DFT results

formula, space group, expt., functional, result
CsGdLuO4Rb, "Pmma, #51", -, r2SCAN+rVV10, mass per unit volume 7.34 g/cm^3; energy above the lowest-energy combination of other phases 15 meV per atom; energy of cohesion 5.68 eV atom⁻¹
baddeleyite-type HfO2, -, "density 10.108 g/cm³ (monoclinic, baddeleyite type, 298 K, X-ray density), cohesive energy 7.6959 eV per atom (monoclinic, 0 K)", DFT (r2SCAN), mass per unit volume 10.10 g/cm^3; energy of cohesion 7.82 eV atom⁻¹
In2Se4Te, "C2/m, #12", -, r2SCAN+rVV10, mass per unit volume 5.57 g/cm^3; energy of cohesion 3.13 eV atom⁻¹
O2Te, "P2_12_12_1, #19", "O2Te (P41212): cohesive energy 3.57 eV per atom (heats of formation); O2Te (tetragonal, P41212): density 6.018 g/cm³ (298 K, X-ray density)", r2SCAN+rVV10, mass per unit volume 5.67 g/cm^3; energy of cohesion 3.79 eV atom⁻¹